mBEEF gives Cs2NaFeBr6 (Fm-3m, #225) (remark: not the ground state; doubtful) a hole eff. mass (directional harmonic avg.) of 1.522 m_0.

PBEsol+D3(BJ) gives As2SSe2 (R-3m, #166) (at 4 GPa) an atomic volume of 19.8 Å³/atom.

hybrid DFT (HSE06) gives NaAgTlPO4 (I-4, #82) a theoretical lowest direct bandgap of 4.156 eV and a hole eff. mass (directional harmonic avg.) of 1.796 m_0.

DFT (LDA) predicts that CsCrSb2S7 (C2, #5) (spins up-up-down) has a net magnetic moment μ of 0.09 μ_B/atom.